According to DFT-PBEsol, palladium interstitial migration in α-quartz germanium oxide (path: the lowest for long-range travel along one line, charge +2) (remark: not checked against measurements) has an E_mig of 0.83 eV.

According to PBEsol on r2SCAN geometries, Ge migration by the vacancy mechanism in MoP (P-6m2) (on P's site, paired with a vacancy of P) (remark: not checked against measurements; activation energies built on it missed their lab check) has a migration barrier within the (001) plane of 1.89 eV, an upper-bound activation energy for migration in three dimensions of 4.37 eV and an energy of the highest solute–vacancy exchange transition state above the lowest-energy solute–vacancy pair of 1.80 eV.

At the PBEsol on r2SCAN geometries level, K migration by the vacancy mechanism in MoSi2 (I4/mmm) (on Si's site, paired with a vacancy of Si) (remark: not checked against measurements; activation energies built on it missed their lab check) shows a migration barrier within the (001) plane of 1.46 eV, an upper-bound activation energy for migration in three dimensions of 2.32 eV and an energy of the highest solute–vacancy exchange transition state above the lowest-energy solute–vacancy pair of 0.24 eV.

At the RPBE on r2SCAN geometries level, Mn migration by the vacancy mechanism in Os (P63/mmc) (on Os's site, paired with a vacancy of Os) (remark: not checked against measurements) shows a migration barrier within the (001) plane of 2.71 eV, an upper-bound activation energy for migration in three dimensions of 2.83 eV, an energy of the highest solute–vacancy exchange transition state above the lowest-energy solute–vacancy pair of 1.51 eV and an Eb(solute–vacancy), with Eb > 0 for attraction of -0.03 eV.

According to RPBE on r2SCAN geometries, vacancy-mediated migration of tantalum in IrO2 (iridium(IV) oxide) (P4_2/mnm) (on Ir's site, paired with a vacancy of Ir) (remark: not checked against measurements; a lower path may be missing; activation energies built on it missed their lab check) has an energy barrier for migration parallel to [001] of 4.84 eV, an upper-bound activation energy for migration in three dimensions of 4.87 eV and an energy of the highest solute–vacancy exchange transition state above the lowest-energy solute–vacancy pair of 3.25 eV.

At the DFT-HSE06 level, zinc interstitial migration in zinc-blende boron nitride (path: the lowest for long-range travel, charge 0) (remark: not checked against measurements) shows an E_mig of 4.12 eV, a ΔVm (> 0 if the migration barrier rises under compression) of -1.8 Å³, a lowest slope of migration energy vs. tensile biaxial strain in the (001) plane among hop orientations of -1 meV/%, a strain derivative of the migration barrier for biaxial strain in the (001) plane (tensile positive), maximum over orientations of 108 meV/%, a lower limit over orientations of the slope of hopping barrier versus tensile strain, uniaxial loading along [110] of -135 meV/% and an upper limit over orientations of the slope of hopping barrier versus tensile strain, uniaxial loading along [110] of 240 meV/%.

According to PBEsol on r2SCAN geometries, V migration by the vacancy mechanism in Ru2Al3 (I4/mmm) (on Al's site, paired with a vacancy of Al) (remark: not checked against measurements; activation energies built on it missed their lab check) has a migration barrier within the (001) plane of 1.15 eV, an upper-bound activation energy for migration in three dimensions of 3.69 eV and an energy of the highest solute–vacancy exchange transition state above the lowest-energy solute–vacancy pair of 1.15 eV.

At the optB86b-vdW on r2SCAN geometries level, vacancy-mediated migration of indium in PtAl2 (platinum dialuminide) (Fm-3m) (on Al's site, paired with a vacancy of Al) (remark: not checked against measurements; activation energies built on it missed their lab check) shows a 3D migration barrier of 0.91 eV and an energy of the highest solute–vacancy exchange transition state above the lowest-energy solute–vacancy pair of 0.63 eV.

At the optB86b-vdW on r2SCAN geometries level, vacancy-mediated migration of bismuth in Mo2C (molybdenum hemicarbide) (Pbcn) (on Mo's site, paired with a vacancy of Mo, axes a < c < b) (remark: not checked against measurements; activation energies built on it missed their lab check) shows an energy barrier for migration parallel to [001] of 4.76 eV, an upper-bound activation energy for migration in three dimensions of 4.96 eV and an energy of the highest solute–vacancy exchange transition state above the lowest-energy solute–vacancy pair of 4.42 eV.

At the RPBE on r2SCAN geometries level, vacancy-mediated migration of calcium in CoSi2 (cobalt disilicide) (Fm-3m) (on Si's site, paired with a vacancy of Si) (remark: not checked against measurements; an upper bound; activation energies built on it missed their lab check) shows a 3D migration barrier of 3.05 eV.

At the DFT-r2SCAN level, Rh migration by the vacancy mechanism in Hf (P63/mmc) (on Hf's site, paired with a vacancy of Hf) (remark: not checked against measurements) shows a migration barrier within the (001) plane of 0.79 eV, an upper-bound activation energy for migration in three dimensions of 0.85 eV, an energy of the highest solute–vacancy exchange transition state above the lowest-energy solute–vacancy pair of 0.79 eV and an Eb(solute–vacancy), with Eb > 0 for attraction of 0.14 eV.

At the optB86b-vdW on r2SCAN geometries level, vacancy-mediated migration of lanthanum in AuAl2 (gold dialuminide) (Fm-3m) (on Al's site, paired with a vacancy of Al) (remark: not checked against measurements; an upper bound; activation energies built on it missed their lab check) shows a 3D migration barrier of 1.26 eV.

According to DFT-PBEsol, diffusion of the pair of substitutional Ti and a vacancy on Si sites along the Σ11 (113)[1-10] symmetric tilt grain boundary in fluorite NiSi2 (remark: not checked against measurements) has a barrier height for diffusive migration along [1-10] of 1.95 eV, a barrier height for diffusive migration along [33-2] of 2.95 eV, a lowest-direction migration energy relative to bulk of 0.71 eV and a migration barrier in the easiest direction minus the bulk's, plus the segregation energy of -0.89 eV.

At the DFT-PBEsol level, Pd migration by the interstitial mechanism in hexagonal La2O3 (P-3m1) (path: the lowest for long-range travel within one plane, charge 0) (remark: not checked against measurements) shows an E_mig of 0.08 eV.

At the DFT-r2SCAN level, diffusion of the interstitial O along the coincidence interface of tetragonal MoSi2(110) with Ti(0001) (matched at 4:9 surface cells, rotated by 0.1°, Ti strained by 2.8% and 2.5%) (remark: this method missed its lab check; an idealized interface; the defect probably lies lower away from the interface) shows a barrier height for diffusive migration along [-111] of 1.79 eV, an activation energy for in-plane migration normal to [-111] of 1.79 eV, a lowest-direction migration energy relative to bulk of 0.94 eV and a migration barrier in the easiest direction minus the bulk's, plus the segregation energy of -4.93 eV.

At the DFT-r2SCAN level, vacancy-mediated migration of palladium in AlCTa2 (P6_3/mmc) (on Al's site, paired with a vacancy of Al) (remark: not checked against measurements; activation energies built on it missed their lab check) shows a migration barrier within the (001) plane of 0.69 eV and an energy of the highest solute–vacancy exchange transition state above the lowest-energy solute–vacancy pair of 0.69 eV.